Simulation summary

compound & space group & system & method & volume per atom [A^3/atom] \\
\hline
ordered GeS0.5Te0.5 & Pm & - & LDA & 23.6 \\
AuAlCl4 & C2/m & - & PET-OMAD-S+D3(BJ) (machine-learned potential) & 21.3 \\
ordered Na0.8Li0.2H & I4/mmm & - & PBE & 13.0 \\
SnSi2Ge3 & Imm2 & -2.4% biaxial strain in the (001) plane & PBE & 23.6 \\
Ge3Si2 & R-3m & +1.2% biaxial strain in the (0001) plane & GFN1-xTB (tight binding) & 23.7 \\
CSi3 & P-4m2 & - & PBE & 14.9 \\
PtAu & P-6m2 & - & PBEsol & 16.0 \\
WMoS4 & P-6m2 & +1% uniaxial strain along [1-100] & PBE+D3(BJ) & 17.5 \\
ordered Zr0.5Ti0.5S2 & Cmmm & - & MACE-MPA-0 (machine-learned potential) & 21.4 \\
ordered Ga0.5Al0.5As0.5Sb0.5 & R3m & - & PBEsol & 25.7 \\
Sr2HfPbO6 & P4/mmm & - & PBEsol & 14.4 \\
Cs2AgBiF6 & Fm-3m & - & PET-OMAD-S (machine-learned potential) & 20.1 \\